Compound & Space group & System & Theory & Remark & Result \\
\hline
BaIrGa₂ & P6₃/mmc & - & DFT (PBEsol) & - & density of states within about 0.2 eV of the Fermi level 0.807 states/eV per atom; shear modulus (Hill average) 27.77 GPa; Young's modulus (Hill average) 73.94 GPa; elastic constant C11 131.6 GPa; elastic constant C12 85.91 GPa; elastic constant C13 37.52 GPa \\
MgLa2N2 & I4/mmm & (101) surface, 10.8 Å film & r2SCAN+SOC & - & density of states within about 0.2 eV of the Fermi level 0.483 states/eV per atom \\
BaPdSn₃ & - & film with its surfaces parallel to the (100) planes, about 10 Å thick, with Ni for the outermost Pd & BLYP & doubtful & density of states within about 0.2 eV of the Fermi level 0.544 states/eV per atom \\
MnPtGe & P-6m2 & - & DFT (PBEsol) & - & density of states within about 0.2 eV of the Fermi level 0.472 states/eV per atom; mean Fermi velocity 4.662 10⁵ m/s; spin polarisation near the Fermi level -31.85 %; shear modulus (Hill average) 36.74 GPa; Young's modulus (Hill average) 102.1 GPa; elastic constant C11 248.2 GPa \\
LaCuNiGe₂ & P4/nmm & (100) slab, 4.2 Å film & DFT (PBEsol) & - & density of states within about 0.2 eV of the Fermi level 0.484 states/eV per atom \\
VNi₅ & C2/m & (110) slab, 9.4 Å film & HSE06 hybrid DFT & - & density of states within about 0.2 eV of the Fermi level 0.498 states/eV per atom \\
Sc₂SbS & R3̄m & (112̄0) slab, 9.5 Å film & HSEsol+SOC & - & density of states within about 0.2 eV of the Fermi level 0.361 states/eV per atom \\
HfCoSi & I4/mmm & (100) slab, 7.4 Å film & HSE06 hybrid DFT & - & density of states within about 0.2 eV of the Fermi level 0.309 states/eV per atom \\
La₆Co₂Pd & P3̄1m & - & SG4 & - & density of states within about 0.2 eV of the Fermi level 0.991 states/eV per atom \\
W₂IrRh & - & film with its surfaces parallel to the (110) planes, about 8 Å thick, with Co for the outermost Rh & r2SCAN meta-GGA & doubtful: the cell isn't fully relaxed & density of states within about 0.2 eV of the Fermi level 0.731 states/eV per atom; spin polarisation near the Fermi level 5.17 %; largest spin moment on one atom 1.731 μB \\
LaPt & - & film with its surfaces parallel to the (110) planes, about 13 Å thick & HISS & - & density of states within about 0.2 eV of the Fermi level 0.477 states/eV per atom \\
MgHf₅N₆ & C2/m & (010) slab, 4.7 Å film & vdW-DF2 & - & density of states within about 0.2 eV of the Fermi level 0.677 states/eV per atom \\